At the PBEsol + dilute-defect thermodynamics level, the point defect V$_{Si}$ in HfSi$_2$ (hafnium disilicide) (Cmcm) (4c Si position, closest atom Si at 2.39 Å) (remark: not checked against measurements) shows an E$_f$,eff (low T, stoichiometric composition) of 0.82 eV.

According to ωB97M-V//ωB97X-D3(BJ), the gas-phase dissociation GeH2(iPr)⁺ → GeH(iPr)⁺ + H (remark: not checked against measurements) has a D(0 K) of 3.24 eV.

At the rev-vdW-DF2 level, the reaction CH2C(C)CH* → CHC(C)CH* + H* on Mo(111) shows a C-H separation at the saddle point for the dissociating bond of 1.57 Å, an imaginary frequency of the transition state (magnitude, rigid slab) of 943 cm^-1, a q$_{ads}$(TS), net Bader charge of -2.31 e and a zero-point energy correction to the forward activation energy of -0.14 eV.

At the PBEsol on HSE06 geometries level, interstitial F next to interstitial F in bixbyite In2O3 (Ia-3) (charge -1, spin 1/2, about C1 symmetry, nucleus: In with 6 O at 2.11 to 2.24 Å, 4.64 Å from the atom with the most spin) (remark: the isotropic part lacks core polarization) shows an A$_{iso}$(¹¹⁵In) of -28.2 MHz and an anisotropic ¹¹⁵In hyperfine interaction constant b (A∥ = a + 2b) of 2.03 MHz.

According to transition-state theory on rev-vdW-DF2//r²SCAN+rVV10 (no better than guessing on published processes), the initial uptake of Mo(CO)6 with no inhibitor on Mo(110), with half a layer of O in threefold hollows (2×1) versus amorphous SiO2 with 4.1 OH per nm² (precursor partial pressure 10 Pa) (remark: this method missed its lab check on sticking probabilities; first steps on ideal surfaces, not a film's selectivity; one patch of a glass that a learned potential made; the limits are for a further step that takes 1 s or no time; the slab has a lower form; this approach missed its lab check on selectivity; uptake on O-covered Mo may be too high) has a lower limit of log10 of the uptake rate on O-covered Mo over that on SiO2 (150 °C) of 1.5, a lower limit of log10 of the uptake rate on O-covered Mo over that on SiO2 (250 °C) of -1.6, a lower limit of log10 of the uptake rate on O-covered Mo over that on SiO2 (350 °C) of -3.8, a upper limit of log10 of the uptake rate on O-covered Mo over that on SiO2 (150 °C) of 11.6, a upper limit of log10 of the uptake rate on O-covered Mo over that on SiO2 (250 °C) of 10.2 and a upper limit of log10 of the uptake rate on O-covered Mo over that on SiO2 (350 °C) of 9.0.

According to HSE06-D3(BJ)//r²SCAN+rVV10, the reaction O-MoOCl3* + NH3 → O-MoOCl2(NH2)* + HCl (co-reactant's ligand exchange; following O-H* + MoOCl4 → O-MoOCl3* + HCl; the grafted Mo is bonded to one O of the surface) on hydroxylated α-cristobalite SiO$_2$(101) with 4.9 single silanols per nm² (lateral cell area of 1.63 nm²) (remark: r2SCAN+rVV10 missed its lab check on barriers; no saddle was found) has an activation energy from the adsorbed state of 1.72 eV.

At the LAK + Boltzmann transport with a constant mean free path level, Heusler YAu2In (Fm-3m) (r2SCAN structure) (remark: not checked against measurements) shows an orbital MR (B ⊥ I, Bλ = 100 T nm, three-axis average) of 1.7 %, an orbital MR (B ⊥ I, Bλ = 1000 T nm, three-axis average) of 47 %, a relative resistivity change from orbital motion in a longitudinal magnetic field, averaged over three axes at Bℓ = 100 T nm of 1.2 % and a relative resistivity change from orbital motion in a longitudinal magnetic field, averaged over three axes at Bℓ = 1000 T nm of 18 %.

According to ωB97M-V//ωB97X-D3(BJ), gaseous MoBr (name: molybdenum monobromide) has an energy change of the cation on relaxation from the neutral geometry of -0.04 eV and an anion relaxation energy (E$_{relaxed}$ − E$_{neutral}$ geometry) of -0.18 eV.

According to r2SCAN meta-GGA, Si on Hf's site next to a vacancy of O in HfZrO4 (Pc) (polar orthorhombic phase, Hf and Zr in alternate (001) planes, charge 0, on the O site with 2 Hf at 2.04 to 2.13 Å and 1 Zr at 2.17 Å, atom: O with 1 Si at 1.69 Å and 2 Zr at 2.12 to 2.25 Å, 1.7 Å from the defect) has an O Bader charge q (ground state) of -1.49 e and a Bader charge difference Δq of O (defective minus pristine crystal) of -0.17 e.

According to r²SCAN-D4//ωB97X-D3(BJ), the gas-phase oxidative addition CuCl + N2H4 → Cu(NH2)2Cl (remark: the same calculation in ωB97M-V missed its lab check on activation energies; spin-contaminated) has an activation enthalpy ΔH‡ at 298 K for the singlet pathway from isolated reactants of -76.6 kJ mol⁻¹.

At the RPBE level, C on N's site next to a vacancy of N in rock-salt TiN (Fm-3m) (in the lowest form on its migration path) (remark: a rival form or path lies close; not checked against measurements) shows a defect relaxation volume of 0.9 Å3.

At the r²SCAN with HSE06 band edges level, the point defect Si$_{i}$ in anatase titanium(IV) oxide (chemical potentials referenced to the elemental phases) (remark: a lower state may be missing; not checked against measurements) shows a midgap formation energy of -7.28 eV and an energetically most favorable charge state, Fermi level halfway between VBM and CBM of 4 e.